First-principles data

compound; symmetry; case; theory; remark; result
α-quartz SiO2; P3221; Ge on Si's site next to Mg on Si's site, in its lowest form at each charge; DFT-HSE06; "depends on the cell's size; its two charges lie on unlike sites or axes; not checked against measurements"; "pressure coefficient of ε(0/-1) − EV -88 meV/GPa; linear pressure coefficient of E_CBM − ε(0/-1) 193 meV/GPa"
rhombohedral perovskite LAO; -; H interstitial defect complexed with a substitutional Ca impurity at the La site, in its lowest form at each charge; DFT-r2SCAN; "rough, as the host's stress is far from linear; the pair may not be bound; not checked against measurements"; "pressure coefficient of ε(0/-2) − EV 11 meV/GPa; linear pressure coefficient of E_CBM − ε(0/-2) -17 meV/GPa"
quartz-type germania; -; substitutional N impurity at the O site complexed with a substitutional Al impurity at the Ge site, in its lowest form at each charge; DFT-r2SCAN; "depends on the cell's size; its two charges lie on unlike sites or axes; not checked against measurements"; "pressure coefficient of ε(+1/0) − EV 58 meV/GPa; linear pressure coefficient of E_CBM − ε(+1/0) -16 meV/GPa"